Computed values

PBEsol run on GePb8C3 (P3m1) finished: density of electronic states g(E) within roughly 0.4 eV on either side of the Fermi level = 0.424 states/eV per atom
r2SCAN+D4 run on AsO2 (Im-3m) finished: density of electronic states g(E) within roughly 0.4 eV on either side of the Fermi level = 0.434 states/eV per atom
HSE06 run on AgNi8CuSn2 (P3m1) finished: density of electronic states g(E) within roughly 0.4 eV on either side of the Fermi level = 0.529 states/eV per atom
HISS run on NaGe6 (Cmcm) finished: density of electronic states g(E) within roughly 0.4 eV on either side of the Fermi level = 0.263 states/eV per atom
r²SCAN run on Nb10Mo (C2/m), 8 GPa finished: density of electronic states g(E) within roughly 0.4 eV on either side of the Fermi level = 1.201 states/eV per atom
PBEsol run on YMn2Co2 (I4/mmm), +1% biaxial strain in the (110) plane, other dimensions held (remark: doubtful) finished: density of electronic states g(E) within roughly 0.4 eV on either side of the Fermi level = 0.935 states/eV per atom, largest local magnetic moment (spin contribution) = 2.619 μB, E(ε) − E(0) = 2.462 meV per atom, direction-averaged in-plane stress σip (positive for tension) = 2.865 GPa
HSE06 run on SrMoFeP2 (I-4m2), all spins aligned parallel finished: density of electronic states g(E) within roughly 0.4 eV on either side of the Fermi level = 0.279 states/eV per atom, electron spin polarization in an energy window around EF = 5.04 %, largest local magnetic moment (spin contribution) = 2.679 μB
PBEsol run on Nb5Si3 (I4/mcm), 8 GPa finished: density of electronic states g(E) within roughly 0.4 eV on either side of the Fermi level = 0.415 states/eV per atom
LDA run on In5MnPt6 (Immm) finished: density of electronic states g(E) within roughly 0.4 eV on either side of the Fermi level = 0.442 states/eV per atom, electron spin polarization in an energy window around EF = -7.57 %, largest local magnetic moment (spin contribution) = 3.739 μB
r²SCAN run on Sc8Cd3Ag (C2/m) finished: density of electronic states g(E) within roughly 0.4 eV on either side of the Fermi level = 1.295 states/eV per atom
r²SCAN run on IrPdNi4Ge4Si2 (I4mm), under biaxial strain of +1.6% in the (100) plane finished: density of electronic states g(E) within roughly 0.4 eV on either side of the Fermi level = 0.460 states/eV per atom, E(ε) − E(0) = 5.247 meV per atom, direction-averaged in-plane stress σip (positive for tension) = 3.778 GPa
v2-sregTM run on ScCoBC (Pmc21) finished: density of electronic states g(E) within roughly 0.4 eV on either side of the Fermi level = 0.594 states/eV per atom
HSE06 run on USbBi (P4/nmm), +3.6% biaxial strain in (001), no Poisson relaxation finished: density of electronic states g(E) within roughly 0.4 eV on either side of the Fermi level = 0.396 states/eV per atom, largest local magnetic moment (spin contribution) = 2.138 μB
PBEsol run on IrCo2AgAl4 (C2) finished: density of electronic states g(E) within roughly 0.4 eV on either side of the Fermi level = 0.481 states/eV per atom, ΔE vs. R-3m order = -4.427 meV per atom
SCAN+rVV10 run on Cr2NiCu (P4/mmm) finished: density of electronic states g(E) within roughly 0.4 eV on either side of the Fermi level = 0.896 states/eV per atom, largest local magnetic moment (spin contribution) = 2.435 μB
PBEsol run on Rh3Co13 (Cmm2), +2% biaxial strain in the (010) plane finished: density of electronic states g(E) within roughly 0.4 eV on either side of the Fermi level = 1.149 states/eV per atom, electron spin polarization in an energy window around EF = -27.18 %, largest local magnetic moment (spin contribution) = 1.681 μB, direction-averaged in-plane stress σip (positive for tension) = 8.799 GPa
r²SCAN run on Au3AgIn3Sb2 (C2221) finished: density of electronic states g(E) within roughly 0.4 eV on either side of the Fermi level = 0.332 states/eV per atom
r²SCAN run on Li2MgY3S6 (C2/m) finished: density of electronic states g(E) within roughly 0.4 eV on either side of the Fermi level = 0.228 states/eV per atom, shear modulus (VRH average) = 40.47 GPa, Young's modulus E in the Hill approximation = 100.3 GPa, Voigt-Reuss-Hill Poisson ratio ν_VRH = 0.239, longitudinal wave speed cL in a polycrystal = 5.841 km s⁻¹, isotropic aggregate VS = 3.420 km s⁻¹
PBEsol+SOC run on Pt2Co3Ni2Al7 (P2/m) finished: density of electronic states g(E) within roughly 0.4 eV on either side of the Fermi level = 0.517 states/eV per atom, largest local magnetic moment (spin contribution) = 0.534 μB, maximum absolute m_orb over all atomic sites = 0.022 μB
HSE06 run on CoPd2 (Cmcm), all spins aligned parallel finished: density of electronic states g(E) within roughly 0.4 eV on either side of the Fermi level = 0.299 states/eV per atom, electron spin polarization in an energy window around EF = -37.34 %, largest local magnetic moment (spin contribution) = 2.474 μB
LDA run on La3Cu4In4 (I-43m) finished: density of electronic states g(E) within roughly 0.4 eV on either side of the Fermi level = 0.559 states/eV per atom
OFR2 run on Y6CP2S3 (C2/m) finished: density of electronic states g(E) within roughly 0.4 eV on either side of the Fermi level = 0.260 states/eV per atom
PBEsol run on ordered V3Te0.5Se0.5 (P3), 6 GPa finished: density of electronic states g(E) within roughly 0.4 eV on either side of the Fermi level = 0.602 states/eV per atom
PBEsol run on BaCrS2 (P4/nmm), all spins aligned parallel finished: density of electronic states g(E) within roughly 0.4 eV on either side of the Fermi level = 0.258 states/eV per atom, electron spin polarization in an energy window around EF = 40.77 %, largest local magnetic moment (spin contribution) = 3.365 μB